compound; symmetry; system; theory; remark; result
Si₇C₆Ge; R3m; at 2 GPa; rSCAN; doubtful; density of states within about 0.4 eV of the Fermi energy 0.114 states/eV per atom
SnGeHf₂O₆; -; atomically thin sheet; SCAN; -; conduction-band effective mass 1.23 mₑ
LiBaCl₃; Pm3̄m; -; PBE+D4; -; "Poisson's ratio (Voigt–Reuss–Hill average) 0.247; aggregate compressional wave velocity VP 4.272 km s⁻¹; S-wave velocity of the polycrystalline material 2.476 km s⁻¹; θD from the mean sound velocity 288.2 K"
RbSn₂PCl₆; P4/mmm; +2.4% biaxial strain in the (100) plane, other dimensions held; MACE-MPA-0 (machine-learned potential); -; "total energy per atom referenced to zero strain 7.114 meV/atom; half-trace of the in-plane stress tensor (compression negative) 1.378 GPa"
NaAuBr₂; R3̄m; -; SCAN; doubtful: it includes the strain energy of another functional's geometry; formation energy per atom -0.82 eV per atom
TiPt₂Se₆; P3̄m1; -; GFN1-xTB (tight binding); -; minimum optical phonon frequency ω_min at the Γ point (imaginary modes negative) -54.53 cm-1
GdYO₃; P3m1; -; GGA-PBEsol; -; calculated energy band gap 3.32 eV
NaCoO₂; C2/m; -; MACE-MPA-0 (machine-learned potential); doubtful: it relaxed to a cell whose proportions differ from the given one's by over 8%; minimum optical phonon frequency ω_min at the Γ point (imaginary modes negative) 159.6 cm-1